Computed values

hexagonal Be₅₅Au (P6̄), element: Au by r²SCAN, harmonic => one-dimensional root-mean-square displacement of gold at 298 K from r2SCAN 0.056 Å